DFT results

* CHCCCHCHC* → CCHCHCCC* + H* on Al/Ir-terminated IrAl(110): RPBE//rev-vdW-DF2 (remark: not checked against measurements) reaction energy (each species adsorbed separately) -0.06 eV
* a-Al2O3 (7.2 OH/nm²), tricarbonyl(trimethylenemethane)ruthenium adsorbed on a full inhibitor layer of acetic acid (bound by AcOH + OH* → C2H3O2* + H2O; 5.4 per nm²), less one molecule per cell,, A = 1.11 nm², P = 10 Pa: transition-state theory on r2SCAN+rVV10 (remark: not checked against measurements; one patch of a glass that a learned potential made; the reference layer relaxed to a lower form; the slab has a lower form; with estimated vibrations) log10 of the equilibrium fractional coverage by the intact molecule, ignoring reactions (250 °C) -9.0
* Ru(0001) surface with a monolayer of hydrogen adsorbed at fcc hollow sites, C atom (in C9H24NO3Si, which has no bond to the surface; bonded to 2 H, N and C) of reacted (3-aminopropyl)triethoxysilane (turned into C9H24NO3Si (with H from the slab, with no bond to the surface)), at a coverage of 0.63/nm²: PBEsol ΔSCF on r2SCAN+rVV10 geometries (remark: its lab check passed, but had no case like this; other products may be lower; the hole is probably overscreened in this small cell) core-level C 1s binding energy (from the Fermi level, calibrated to one measured line) 287.25 eV
* amorphous multicomponent oxide with In, Ga and Zn cations in a mole ratio of 5:1:6, H atom (of a hydroxyl; nearest O at 0.978 and 1.64 Å; its O has Zn at 2.09 Å (which has 5 O), In at 2.13 Å (6 O)) at interstitial H (charge -1; as a hydroxyl; nearest metals In at 2.5 Å, In at 2.6 Å, Zn at 2.6 Å, Zn at 2.7 Å and In at 2.9 Å): LAK on r2SCAN geometries (remark: such values missed their lab check, which had only other elements; a learned potential made the glass; it may ionize in a larger cell; metals trap two of the electrons, and in HSE06 such forms are almost never as stable as charge +1; includes a lasting rearrangement of the glass) quadrupole coupling C_Q of ²H 0.238 MHz, field-gradient asymmetry η 0.10